First-principles data

potassium monofluorophosphate (Pnma) (+2.4% [100] uniaxial strain, lateral dimensions fixed) was studied in HSE06@PBE, where its calculated bandgap energy equals 6.4 eV.
3R-MoSSe (R3m) (-2% uniaxial strain along [11-20]) was studied in PBE+D3(BJ) (remark: doubtful), where its electron effective mass equals 0.56 mₑ.
La2RuCuSb4 (P-4m2) was studied in DFT (PBE), where its calculated bandgap energy equals 0.0 eV.
Within SevenNet-l3i5 (machine-learned potential), ordered Sn0.5Si0.5O2 (Cmmm) is found to have a formation enthalpy of -2.0 eV per atom.
Ga2AlPAs2 (P3m1) (+1.5% biaxial strain in the (11-20) plane) was studied in r2SCAN meta-GGA, where its average volume per atom equals 22 Å³/atom.
Within DFT (PBE), TaRuIrCo (Pmmm) (+2.4% [010] uniaxial strain) is found to have an average volume per atom of 14 Å³/atom.
Within HSE06@PBE, ordered In0.25Ga0.75Te (P3m1) is found to have a calculated lowest direct bandgap of 0.800 eV.
Within DFT (PBEsol), ordered CsSnBr0.5Cl2.5 (I4/mmm) is found to have an electron effective mass of 0.10 mₑ.